zinc-blende GaP (F-43m), Cd on Ga's site next to Te on P's site, charge 0, atom: Cd with 3 P at 2.46 Å and 1 Te at 2.78 Å, part of the defect | HSE06 ΔSCF on r²SCAN geometries (remark: such values missed their lab check, which had only other elements; one k-point can split like atoms by about 0.3 eV) | core-level Cd 3d binding-energy shift (relative to Cd on Ga's site at charge -1): 0.55 eV